Simulation summary

Formula; System; Theory; sum of Be atomic spin populations [electrons]; sum of C atomic spin populations [electrons]; sum of Sn atomic spin populations [electrons]
diamond (C); Sn_C-Be_C associate, q = +1, S = 1/2, approximate Cs symmetry; PBEsol on HSE06 geometries; 0.02; 0.95; 0.03